Computed values

a shorted capacitor of wurtzite Al0.67Sc0.33N (0001) between Ti-ended TiN(111) electrodes, 8 cation planes thick, ordered alloy with zigzag chains of the rarer cation, rock-salt TiN strained to fit the film, single domain, with Al in place of the metal of the electrode's first plane at its top interface | r2SCAN+rVV10 (remark: not checked against measurements; the electrode is strained by up to 5.6%; an interface reacted; such voltages were far off in lab checks, mostly with the wrong sign) | (φ$_n$^top − φ$_n$^bottom)/e at zero displacement field: -0.08 V
shorted capacitor of wurtzite Al0.67Sc0.33N (0001) on Pt(111) and under Zr-ended ZrN(111), 8 cation planes thick, ordered alloy with zigzag chains of the rarer cation, fcc Pt and rock-salt ZrN strained to fit the film, abrupt single-domain model | RPBE on r2SCAN+rVV10 geometries (remark: not checked against measurements; such voltages were far off in lab checks, mostly with the wrong sign) | (φ$_n$^top − φ$_n$^bottom)/e at zero displacement field: -1.15 V
polar Pca2_1 Hf$_{0.5}$Zr$_{0.5}$O$_2$(111) slab between the (0001) faces of two ruthenium electrodes shorted together, 6 cation planes thick, ordered alloy, hcp Ru strained to fit the film, abrupt single-domain model, polarization counted from cubic fluorite, with V in place of all the outermost cations and 1/2 O added for each outermost cation at its top interface | PBEsol on r2SCAN+rVV10 geometries (remark: not checked against measurements; sensitive to spin; such voltages were far off in lab checks, mostly with the wrong sign) | (φ$_n$^top − φ$_n$^bottom)/e at zero displacement field: 0.29 V
(0001)-oriented wurtzite Al$_{0.67}$Sc$_{0.33}$N between shorted (110)-oriented molybdenum electrodes, 8 cation planes thick, ordered alloy with zigzag chains of the rarer cation, bcc Mo strained to fit the film, abrupt single-domain model, with Hf in place of all the outermost cations at its top interface | TASK on r2SCAN+rVV10 geometries (remark: not checked against measurements; such voltages were far off in lab checks, mostly with the wrong sign) | (φ$_n$^top − φ$_n$^bottom)/e at zero displacement field: -0.18 V
shorted Hf$_{0.5}$Zr$_{0.5}$O$_2$ FeCAP (Pca21 phase, (001) orientation) with RuAl(110) on both sides, 8 cation planes thick, ordered alloy, CsCl-type RuAl strained to fit the film, abrupt single-domain model, polarization counted from cubic fluorite, with 1 O added for each outermost cation at its top interface | RPBE on r2SCAN+rVV10 geometries (remark: not checked against measurements; an electrode reconstructed; such voltages were far off in lab checks, mostly with the wrong sign) | (φ$_n$^top − φ$_n$^bottom)/e at zero displacement field: -0.07 V
T-phase (P4mm) PbZr$_{0.5}$Ti$_{0.5}$O$_3$ (001) layer between two grounded Ag (001) contacts, 16 cation planes thick, ending in (Zr,Ti)O2 below and PbO above, ordered alloy, fcc Ag strained to fit the film, single domain | LDA on r2SCAN+rVV10 geometries (remark: not checked against measurements; sensitive to the k-mesh; an interface reacted; a band edge may be pinned at the Fermi level; such voltages were far off in lab checks, mostly with the wrong sign) | (φ$_n$^top − φ$_n$^bottom)/e at zero displacement field: 0.30 V
T-phase (P4mm) PbZr$_{0.5}$Ti$_{0.5}$O$_3$ (001) layer between two grounded Au (001) contacts, 16 cation planes thick, ending in (Zr,Ti)O2 below and PbO above, ordered alloy, fcc Au strained to fit the film, abrupt single-domain model | LDA on r2SCAN+rVV10 geometries (remark: not checked against measurements; sensitive to the k-mesh; such voltages were far off in lab checks, mostly with the wrong sign) | (φ$_n$^top − φ$_n$^bottom)/e at zero displacement field: 0.33 V
a shorted capacitor of polar (Pca21) Hf0.5Zr0.5O2 (001) between Ti-ended TiN(111) electrodes, 8 cation planes thick, ordered alloy, rock-salt TiN strained to fit the film, abrupt single-domain model, polarization counted from cubic fluorite, with Ru in place of the metal of the electrode's first plane at its top interface | TASK on r2SCAN+rVV10 geometries (remark: not checked against measurements; such voltages were far off in lab checks, mostly with the wrong sign) | (φ$_n$^top − φ$_n$^bottom)/e at zero displacement field: 1.34 V
(0001)-oriented wurtzite Al$_{0.67}$Sc$_{0.33}$N sandwiched between bottom W(110) and top Al(111) in short circuit, 8 cation planes thick, ordered alloy with zigzag chains of the rarer cation, bcc W and fcc Al strained to fit the film, abrupt single-domain model | RPBE on r2SCAN+rVV10 geometries (remark: not checked against measurements; an electrode reconstructed; such voltages were far off in lab checks, mostly with the wrong sign) | (φ$_n$^top − φ$_n$^bottom)/e at zero displacement field: -0.12 V
shorted capacitor of polar (Pca21) Hf0.5Zr0.5O2 (001) on Ti-ended TiN(111) and under Au(111), 8 cation planes thick, ordered alloy, rock-salt TiN and fcc Au strained to fit the film, abrupt single-domain model, polarization counted from cubic fluorite | RPBE on r2SCAN+rVV10 geometries (remark: not checked against measurements; an electrode reconstructed; such voltages were far off in lab checks, mostly with the wrong sign) | (φ$_n$^top − φ$_n$^bottom)/e at zero displacement field: 1.90 V
polar Pca2_1 HfO$_2$(001) slab between the (110) faces of two tungsten electrodes shorted together, 8 cation planes thick, bcc W strained to fit the film, abrupt single-domain model, polarization counted from cubic fluorite, with 1/2 H added for each outermost cation at its top interface | LDA on r2SCAN+rVV10 geometries (remark: not checked against measurements; such voltages were far off in lab checks, mostly with the wrong sign) | (φ$_n$^top − φ$_n$^bottom)/e at zero displacement field: 0.01 V
orthorhombic (Pca2_1) Hf$_{0.5}$Zr$_{0.5}$O$_2$(001) ferroelectric capacitor with O-terminated IrO$_2$(100) electrodes at zero bias, 8 cation planes thick, ordered alloy, rutile IrO2 strained to fit the film, abrupt single-domain model, polarization counted from cubic fluorite, with 1/2 O removed for each outermost cation at its top interface | LDA on r2SCAN+rVV10 geometries (remark: not checked against measurements; an electrode reconstructed; such voltages were far off in lab checks, mostly with the wrong sign) | (φ$_n$^top − φ$_n$^bottom)/e at zero displacement field: -0.70 V
a shorted capacitor of polar (Pca21) Hf0.5Zr0.5O2 (001) between Mo(110) electrodes, 8 cation planes thick, ordered alloy, bcc Mo strained to fit the film, abrupt single-domain model, polarization counted from cubic fluorite, with W in place of the metal of the electrode's first plane at its top interface | r2SCAN+rVV10 (remark: not checked against measurements; such voltages were far off in lab checks, mostly with the wrong sign) | (φ$_n$^top − φ$_n$^bottom)/e at zero displacement field: 0.17 V
shorted wurtzite-Al$_{0.67}$Sc$_{0.33}$N (0001) capacitor with Mo(110) as the lower and W(110) as the upper electrode, 8 cation planes thick, ordered alloy with zigzag chains of the rarer cation, bcc Mo and bcc W strained to fit the film, abrupt single-domain model | RPBE on r2SCAN+rVV10 geometries (remark: not checked against measurements; such voltages were far off in lab checks, mostly with the wrong sign) | (φ$_n$^top − φ$_n$^bottom)/e at zero displacement field: -0.02 V
a shorted capacitor of wurtzite Al0.67Sc0.33N (0001) between W(110) electrodes, 8 cation planes thick, ordered alloy with zigzag chains of the rarer cation, bcc W strained to fit the film, abrupt single-domain model, with 1 N added for each outermost cation at its top interface | r2SCAN+rVV10 (remark: not checked against measurements; an electrode reconstructed; such voltages were far off in lab checks, mostly with the wrong sign) | (φ$_n$^top − φ$_n$^bottom)/e at zero displacement field: 1.00 V
polar Pca2_1 ZrO$_2$(001) slab between the (110) faces of two molybdenum electrodes shorted together, 8 cation planes thick, bcc Mo strained to fit the film, abrupt single-domain model, polarization counted from cubic fluorite, with 1/2 H added for each outermost cation at its top interface | RPBE on r2SCAN+rVV10 geometries (remark: not checked against measurements; such voltages were far off in lab checks, mostly with the wrong sign) | (φ$_n$^top − φ$_n$^bottom)/e at zero displacement field: 0.03 V
a shorted capacitor of tetragonal (P4mm) PbTiO3 (001) between Ir(001) electrodes, 16 cation planes thick, ending in TiO2 below and PbO above, fcc Ir strained to fit the film, abrupt single-domain model | PBEsol on r2SCAN+rVV10 geometries (remark: not checked against measurements; carriers spilled into the film in r2SCAN+rVV10, so barriers and fields reflect a pinned band edge, not the interface; such voltages were far off in lab checks, mostly with the wrong sign) | (φ$_n$^top − φ$_n$^bottom)/e at zero displacement field: 0.74 V
FE Hf$_{0.5}$Zr$_{0.5}$O$_2$(111) (Pca2_1) between (111)-oriented rhodium plates with no voltage across them, 6 cation planes thick, ordered alloy, fcc Rh strained to fit the film, abrupt single-domain model, polarization counted from cubic fluorite, with 1 O added for each outermost cation at its top interface | PBEsol on r2SCAN+rVV10 geometries (remark: not checked against measurements; such voltages were far off in lab checks, mostly with the wrong sign) | (φ$_n$^top − φ$_n$^bottom)/e at zero displacement field: 0.57 V